First-principles data

Ga₂InNi₃Ti₃ (space group Amm2, no. 38) | r²SCAN | volume per atom 14.4 Å^3/atom
LiLu2NbO6 (space group R3) | PBEsol | volume per atom 12.4 Å^3/atom
Mg₂SeTe (space group P4/nmm, no. 129), 4 + 4 superlattice | PET-OMAD-S+D3(BJ) (machine-learned potential) | volume per atom 22.1 Å^3/atom
AlCdGaSe₃Te (space group P1, no. 1) | PBEsol | formation energy from the elements -0.59 eV/atom
NbSi₄Ti₄V₃ (space group I4̄2m, no. 121) | BEEF-vdW | D(E) averaged from about 0.4 eV below to about 0.4 eV above EF 0.642 states/eV per atom
silicon(IV) oxide (SiO₂) (space group I4̄, no. 82) | r2SCAN+D3(BJ) | calculated band-gap energy 6.55 eV [measured: SiO2 (phase not stated): band gap 9.0 eV (indirect)]
Sc2PbTiO6 (space group R3), +3.6% biaxial strain in the (0001) plane, other dimensions held | HSE06 | calculated smallest direct gap 3.953 eV
BaIr₂P₂ (space group I4/mmm, no. 139), on the lattice of BaIr2As2 | r²SCAN | electron-phonon resistivity at 300 K 46.9 uOhm cm
TiSn3S6Te2 (space group P3m1) | r2SCAN+SOC (remark: doubtful: it includes the strain energy of another functional's geometry) | formation energy from the elements -0.59 eV/atom
2H-tungsten(IV) telluride, +1.6% biaxial strain in the (0001) plane | LDA | E_strained − E_unstrained 6.797 meV/atom | avg. in-plane stress (+ = tension) 2.779 GPa
CN₃TiW₃ (space group P6̄m2, no. 187) | HSE06 | D(E) averaged from about 0.2 eV below to about 0.2 eV above EF 0.200 states/eV per atom
N₆NbTi₂Zr₃ (space group P3m1, no. 156) | PBEsol | bulk modulus B0 285 GPa
ORa₂Rb₂S₂ (space group Cm, no. 8) | r2SCAN+D4 | volume per atom 38.0 Å^3/atom
Cd₃S₃TeZn (space group P3m1, no. 156) | HSE06 | calculated smallest direct gap 0.637 eV
Mg₃PbSe₆Zn₂ (space group Cm, no. 8) | r²SCAN | hole effective mass mh* harmonically averaged over directions 1.231 mₑ | max. Γ phonon freq. (computed cell) 321.1 cm⁻¹
Mg₂S₃TeZn₂ (space group P3m1, no. 156) | r²SCAN (remark: without LO-TO splitting) | ω_max(Γ) 402 cm⁻¹
KScTe2 (space group P63/mmc) | PBEsol (remark: doubtful) | ε(0) 16.7
CoHf₄Pt (space group P4/mmm, no. 123) | r2SCAN+SOC | D(E) averaged from about 0.2 eV below to about 0.2 eV above EF 0.656 states/eV per atom | maximum site-projected spin moment 1.401 Bohr magnetons | max. abs. orbital moment on a single atom 0.063 Bohr magnetons
GeSe₄Sr₂ (space group P2₁/m, no. 11), on the lattice of Sr2GeS4 | r²SCAN (remark: without LO-TO splitting) | ω_max(Γ) 317 cm⁻¹
zinc orthosilicate (Zn₂SiO₄) (space group I4̄2d, no. 122), at 9 GPa | PBEsol (remark: without LO-TO splitting) | ω_max(Γ) 953 cm⁻¹
Ge₂NbRh₃ (space group P4/mmm, no. 123) | SevenNet-0 (machine-learned potential) | volume per atom 15.0 Å^3/atom
Co₂InTa (space group Fm3̄m, no. 225), on the lattice of TaRu2In | MACE-MPA-0 (machine-learned potential) (remark: without LO-TO splitting) | ω_max(Γ) 155 cm⁻¹
As₃Ga₄In₂P₃ (space group P3m1, no. 156) | PET-OMat-S (machine-learned potential) | GH 35.16 GPa | Hill-averaged Young's modulus 88.39 GPa | elastic stiffness constant C11 110.8 GPa | elastic stiffness constant C12 36.99 GPa | elastic stiffness constant C13 30.77 GPa | elastic stiffness constant C33 127.8 GPa
AlSnTa (space group Imma, no. 74) | r2SCAN+SOC | D(E) averaged from about 0.4 eV below to about 0.4 eV above EF 0.407 states/eV per atom